{"formula": "hP12-WB2", "sg": "P63/mmc", "case": "C substituting for B (site 1 of 3), 1 in 32", "xc": "PET-OMat-S (machine-learned potential)", "ΔE_sub [eV]": 1.78}
{"formula": "PbSnS3", "case": "sheet", "xc": "rev-vdW-DF2", "lattice constant a [Å]": 3.800, "lattice parameter b [Å]": 6.570, "mean nearest-neighbour (NN) spacing [Å]": 2.643, "geometric thickness (center to center of the outermost atoms) [Å]": 7.196, "mean interatomic distance between sulfur and its 3 nearest neighbouring atoms [Å]": 2.644}
{"formula": "Cl6 Cs1 Pd1 Rb1", "sg": "F-43m", "xc": "GGA-PBEsol", "bulk elastic modulus [GPa]": 13}
{"formula": "Ni3Al4", "sg": "C2/m", "case": "(001) surface, 13.6 Å film", "xc": "GGA-PBEsol", "D(E) averaged from about 0.2 eV below to about 0.2 eV above E_F [states/eV per atom]": 0.507}
{"formula": "B8 Os1 Ru3", "sg": "Amm2", "case": "neutral Ru vacancy (V_{Ru}) (site 2 of 2), cell size N_atoms = 36", "xc": "LDA", "mean radial shift ⟨Δr⟩ of the defect's first neighbours (negative if inward) [Å]": -0.086, "max. displacement of host atoms [Å]": 0.141}
{"formula": "MoW3Te8", "case": "sheet", "xc": "revPBE", "workfunction [eV]": 4.41}
{"formula": "Se1 Ti1", "sg": "Pnma", "case": "neutral Se self-interstitial (Se_{i}), cell size N_atoms = 32", "xc": "GGA-PBE", "D(E) averaged from about 0.4 eV below to about 0.4 eV above E_F [states/eV per atom]": 0.667}
{"formula": "SrHfNi2Bi2", "sg": "R3m", "case": "Al substituting for Ni (4-fold site), 25% Al", "xc": "GGA-PBEsol", "lattice constant a [Å]": 4.373, "lattice parameter c [Å]": 26.48, "average distance from the impurity site to the 4 nearest atoms [Å]": 2.890, "relative change in mean atomic volume [%]": 7.813}
{"formula": "zinc-blende GaSb", "sg": "F-43m", "xc": "GGA-PBEsol", "lattice constant a [Å]": 6.113, "mean nearest-neighbour (NN) spacing [Å]": 2.647, "mean interatomic distance between antimony and its 4 nearest neighbouring atoms [Å]": 2.647, "lab value": "a = 6.096 Å (300 K)"}
{"formula": "ordered MoSe0.5Te1.5", "sg": "P3m1", "case": "neutral Te vacancy (V_{Te}) (site 1 of 3), cell size N_atoms = 24", "xc": "r2SCAN+rVV10", "remark": "doubtful", "net μ_spin per cell [μB]": 0.125, "largest local magnetic moment (spin contribution) [μB]": 0.057}
{"formula": "InGaPAs", "sg": "P3m1", "case": "(11-20) surface, 4.1 Å film", "xc": "GGA-PBE", "E_vac − E_CBM [eV]": 3.65}
{"formula": "N2 O2 W1 Zr1", "sg": "Pc", "xc": "LDA", "remark": "doubtful: it includes the strain energy of another functional's geometry", "E_form [eV atom⁻¹]": -2.12}
{"formula": "Cu1 In4", "sg": "Ccce", "xc": "GGA-PBEsol", "volume per atom [Å³/atom]": 22.4}
{"formula": "O6 Pb2 Ti1 Zr1", "sg": "Pmm2", "case": "P atom occupying an O lattice site (P_{O}) (next to 2 Zr), 16.7% P substitution", "xc": "MS2", "remark": "doubtful: the moment doesn't fit the electron count, so bands are partly filled on this k-mesh", "net μ_spin per cell [μB]": 0.521, "largest local magnetic moment (spin contribution) [μB]": 0.166}
{"formula": "orthorhombic LaGaO3(100) slab", "case": "t_film = 8.3 Å", "xc": "GGA-PBE", "ionization energy [eV]": 5.98}
{"formula": "cubic K3Sb(110) slab", "sg": "Fm-3m", "case": "t_film = 8.7 Å", "xc": "LDA", "E_vac − E_CBM [eV]": 2.89, "lab value": "K3Sb (cubic, Fm-3m): electron affinity 0.9 eV (p-type)"}
{"formula": "ordered AlAs0.75P0.25", "sg": "P-43m", "xc": "PET-MAD-S 1.6+D3(BJ) (machine-learned potential)", "bulk elastic modulus [GPa]": 73}
{"formula": "Ge2Sn", "sg": "P-3m1", "case": "(11-20) surface, 4.2 Å film, hydrogen-capped", "xc": "PET-OMAD-S (machine-learned potential)", "E_surf with the bulk solid and H2 molecules as reference states [J/m²]": 0.348}
{"formula": "Al1 Ga1 In4 N6", "sg": "P3m1", "case": "Sn atom occupying an In lattice site (Sn_{In}) (site 1 of 4), 6.25% Sn substitution", "xc": "GGA-PBE", "theoretical E_LUMO − E_HOMO [eV]": 0.000}
{"formula": "rhombohedral LiNbO3(11-20) slab", "sg": "R3c", "case": "t_film = 10.3 Å", "xc": "GGA-PBEsol", "ionization energy [eV]": 6.98}
{"formula": "Si2 Ti1", "case": "(100)-oriented film, thickness ≈ 7 Å, Hf substituted for the outermost Ti", "xc": "GGA-PBEsol", "mean nearest-neighbour (NN) spacing [Å]": 2.485, "geometric thickness (center to center of the outermost atoms) [Å]": 6.103, "d_NN between a substituted site and the rest of the film [Å]": 2.582}
{"formula": "ordered SiAs0.5P0.5", "case": "2D sheet", "xc": "PBE0@PBE", "remark": "doubtful", "E_vac − E_CBM [eV]": 3.24}
{"formula": "Cl1 In1", "sg": "Cmcm", "case": "neutral interstitial H atom (H_{i}), cell size N_atoms = 24", "xc": "GGA-PBEsol", "max. displacement of host atoms [Å]": 0.387}
{"formula": "Al3 Ga2 In1 N6", "sg": "P1", "xc": "PW91", "remark": "doubtful: it includes the strain energy of another functional's geometry", "energy relative to the composition-weighted average of AlGaN2 and AlInN2 in their Cm forms [meV/atom]": 11.63}
{"formula": "Ge2 N2 O1(010) slab", "sg": "Cmc2_1", "case": "t_film = 8.7 Å", "xc": "PBE0@PBE", "theoretical bandgap [eV]": 3.69}
{"formula": "Li1 P5(100) slab", "sg": "Pna2_1", "case": "t_film = 15.8 Å", "xc": "GGA-PBE", "remark": "doubtful: the cells may differ in a second way, such as a distortion that only some of them made, so their differences needn't come from the stated change", "theoretical bandgap [eV]": 0.75}
{"formula": "Cu1 Hg1 I4 Li1", "sg": "P222", "xc": "GGA-PBE", "remark": "doubtful", "orientationally averaged effective hole mass (harmonic average) [m0]": 0.740}
{"formula": "Cd2 Mg1 Te5 Zn2", "sg": "Imm2", "xc": "GGA-PBEsol", "v_t (polycrystal) [km s⁻¹]": 1.733, "Debye temperature Θ_D from the average sound velocity [K]": 183.4}
{"formula": "Sb2 Te3", "sg": "R-3m", "case": "2D sheet, 3-layer-thick film", "xc": "PET-OMat-S+D3(BJ) (machine-learned potential)", "cleavage energy [J/m²]": 0.38}
{"formula": "ordered Al0.25Ga0.75Te", "case": "2D sheet", "xc": "LDA", "ionization energy [eV]": 5.13}
{"formula": "rutile-type RuO2", "case": "F atom occupying an O lattice site (F_{O}), sublattice concentration 1/16", "xc": "GGA-PBEsol", "D(E) averaged from about 0.4 eV below to about 0.4 eV above E_F [states/eV per atom]": 0.618}
{"formula": "CsLiBr2", "sg": "P4/nmm", "case": "neutral Br vacancy (6-fold site), 32-atom cell", "xc": "HSE06@PBE", "theoretical largest energy gap near the Fermi level [eV]": 3.800, "theoretical E_LUMO − E_HOMO [eV]": 0.560, "net μ_spin per cell [μB]": 1, "largest local magnetic moment (spin contribution) [μB]": 0.023}